With HISS+SOC, we obtain for C3MoTaTi2 (P-1) (remark: doubtful: it includes the strain energy of another functional's geometry) an enthalpy of mixing ΔH_mix from the C2/m end members Ti2Ta2C3 and Ti2Mo2C3 of 11.90 meV per atom.
Calculations on C6Mo3TaTi4 (P1) with HISS+SOC (remark: doubtful: it includes the strain energy of another functional's geometry) yield an enthalpy of mixing ΔH_mix from the C2/m end members Ti2Ta2C3 and Ti2Mo2C3 of -0.283 meV per atom.